Computed values

When CoNiAl₂ [P4/mmm] ((100)-plane biaxial strain: +2.4%, cell clamped out of plane) is calculated with DFT (LDA), the N(E) within ~0.2 eV of EF is 0.580 states/eV per atom, the Fermi-surface average of vF is 3.821 10⁵ m/s, the energy relative to the unstrained structure is 16.10 meV per atom and the mean in-plane normal stress in the tension-positive convention is 9.118 GPa.
We ran LAK on MnP-type FeP [Pnma] (remark: doubtful) and found that its N(E) within ~0.2 eV of EF is 0.079 states/eV per atom.
When PdNi [P3̄m1] (under biaxial strain of -3% in the (0001) plane) is calculated with DFT (PBE), the N(E) within ~0.2 eV of EF is 1.790 states/eV per atom, the Fermi-surface average of vF is 2.386 10⁵ m/s, the near-EF spin polarization is -70.45 % and the largest on-site spin moment is 0.801 μB.
We ran DFT (PBEsol) on Ti₄MoAl₃ [Cm] ((100)-plane biaxial strain: -3%, cell clamped out of plane) and found that its N(E) within ~0.2 eV of EF is 0.752 states/eV per atom, its energy relative to the unstrained structure is 30.94 meV per atom and its mean in-plane normal stress in the tension-positive convention is -10.64 GPa.
When HfNb₄C₂N₃ [R3m] (under 8 GPa) is calculated with DFT (PBEsol), the N(E) within ~0.2 eV of EF is 0.317 states/eV per atom.
We ran DFT (PBE) on CrMoN2 [Pmm2] and found that its N(E) within ~0.2 eV of EF is 0.651 states/eV per atom and its Fermi-surface average of vF is 3.420 10⁵ m/s.
We ran DFT (PBE) on cupric oxide (CuO) [P4₂/mmc] (under biaxial strain of +0.75% in the (001) plane) and found that its N(E) within ~0.2 eV of EF is 0.558 states/eV per atom, its Fermi-surface average of vF is 2.957 10⁵ m/s, its energy relative to the unstrained structure is 0.812 meV per atom and its mean in-plane normal stress in the tension-positive convention is 1.413 GPa.
We ran DFT (PBE) on Ta2WCN2 [Amm2] (+3% uniaxial strain along [010], other dimensions held) and found that its N(E) within ~0.2 eV of EF is 0.154 states/eV per atom, its energy relative to the unstrained structure is 16.36 meV per atom and its uniaxial normal stress (compression negative) is 14.94 GPa.
When Ta₂NbCN₂ [Amm2] is calculated with DFT (PBEsol), the N(E) within ~0.2 eV of EF is 0.236 states/eV per atom.
When WTiCSi [R3m] is calculated with DFT (PBE), the N(E) within ~0.2 eV of EF is 0.736 states/eV per atom and the Fermi-surface average of vF is 3.836 10⁵ m/s.
We ran BLYP on Ni₂AuGe [Fm3̄m] and found that its N(E) within ~0.2 eV of EF is 0.816 states/eV per atom and its Fermi-surface average of vF is 4.354 10⁵ m/s.
We ran DFT (PBEsol) on CaFe2P2 [I4/mmm] and found that its N(E) within ~0.2 eV of EF is 0.408 states/eV per atom, its intraband plasma frequency ωp (isotropic average) is 3.579 eV, its bare in-plane plasma frequency ωp,ab is 3.255 eV, its ωp ∥ c is 4.150 eV, its direction-averaged ρλ is 16.69 10⁻¹⁶ Ω m² and its in-plane ρ0 × λ (⊥ c) is 19.65 10⁻¹⁶ Ω m².